Computed values

- La2O5Re (I4/m): r²SCAN density 7.49 g/cm³, energy relative to competing phases -48 meV per atom, cohesion energy 6.77 eV atom⁻¹
- CsMo2O8Tm (Pccm): r²SCAN (remark: 4f moments left out) magnetization M 0.00 Bohr magnetons per atom
- Cr2MoO5(OH) (Pmn21): r2SCAN+U theoretical bandgap 1.03 eV
- NiO3Th (Pm-3m): r2SCAN linear response magnon bandwidth from linear-response theory 344 meV, θCW (linear response) -1002 K, spin-wave velocity vsw from linear-response theory 115.9 km/s
- Mg3Ru (Pm-3m): r²SCAN compression modulus 70 GPa
- La3Pt4Si4 (Immm): r²SCAN ΔHf -1.20 eV atom⁻¹
- AgAsRb2Se4 (I-42m): r2SCAN+rVV10 ΔHf -0.68 eV atom⁻¹
- Br4I2K2Pd (Imm2): HSE06 with spin-orbit coupling HSE06+SOC band gap 0.47 eV, spin splitting at the top of the valence band with the HSE06 hybrid functional 9 meV, Rashba spin-orbit coupling parameter at the top of the valence band in HSE06 0.12 eV Å, fraction of the valence-band-edge spin texture along a single axis (HSE06) 73 %, overall single-axis fraction of the VBM spin texture (HSE06) 70 %, HSE06 spin splitting at the conduction band minimum 3 meV
- C3N3NbTl (P-3m1): r²SCAN density 4.25 g/cm³, energy relative to competing phases 618 meV per atom, cohesion energy 5.46 eV atom⁻¹
- GaSbTeZn (P3m1): HSE theoretical minimum direct band gap 0.82 eV
- Ag3F8 (P-1): r2SCANh theoretical bandgap 1.93 eV
- Ni4SiV (Pmn21): r²SCAN mean atomic volume 10.9 A^3/atom
- BrLi2NbSe2 (P63/mmc): r2SCAN+rVV10, harmonic minimum optical phonon frequency at q = 0 (r2SCAN, imaginary given as negative) 34 cm-1, r2SCAN wavenumber of the highest optical mode at Γ excluding the non-analytical term 413 cm-1, lowest phonon frequency at cell-doubling wave vectors from r2SCAN (negative values denote imaginary modes) 21 cm-1, softest unstable phonon frequency calculated with the r2SCAN functional (negative, or 0 if there is none) 0 cm-1, ω_max (r2SCAN) 413 cm-1, ⟨ωph⟩ (r2SCAN) 199 cm-1
- Cs3Ni(CN)3 (P-62m): HSE theoretical bandgap 2.41 eV
- chalcopyrite lithium indium ditelluride (I-42d): HSE theoretical bandgap 2.31 eV; vs measured: band gap 1.46 eV (chalcopyrite)
- In2MgP4Si (Pmn21): r²SCAN density 3.62 g/cm³, energy relative to competing phases 3 meV per atom, cohesion energy 3.54 eV atom⁻¹